According to r²SCAN+rVV10, the reaction O-GaEt2* + H2O2 → O-GaEt(OOH)* + C2H6 (co-reactant's ligand exchange; following O-H* + GaEt3 → O-GaEt2* + C2H6; the grafted Ga is bonded to one O and one OH of the surface) on (101) surface of α-cristobalite SiO2 with 4.9 Q³ silanols per nm² (simulation cell of area 1.63 nm²) (remark: this method missed its lab check on barriers) has a reaction barrier with respect to the adsorbed initial state of 1.01 eV, a transition-state energy relative to the separated reactants of 0.14 eV and a reverse activation energy relative to the adsorbed products of 1.13 eV.
At the RPBE//r²SCAN+rVV10 level, the etch step SF4(g) → F (on 1 Ge) + SF3 (on 1 Ge) (SF4 breaking its S-F bond) on bare Ge(111), with adatoms and rest atoms (2×2) (in-plane cell area of 1.66 nm²) (remark: not checked against measurements) shows an activation energy E_a with respect to the adsorbed reactant state of 0.17 eV, a transition-state energy relative to the separated reactants of 0.21 eV, a reverse barrier of 1.69 eV and an overall energy barrier (largest rise from any state to a later one) of 0.21 eV.